Simulation summary

B3LYP-D4/C-PCM with 12 explicit outer waters gives aqueous [Pb(C6H5O2)(H2O)2]⁺ (seesaw, singlet, ligand bound by 1 phenolic O and 1 phenolic OH, protonated at coordinated phenolic O; ligand, in any protonation state: catecholate) a mean bond length from Pb to the ligand's phenolic O of 2.321 Å, a mean bond length from Pb to the ligand's phenolic OH of 2.542 Å, a mean bond length from Pb to water of 2.533 Å, a number of hydrogen bonds donated to the outer waters of 5 and a number of hydrogen bonds accepted from the outer waters of 4.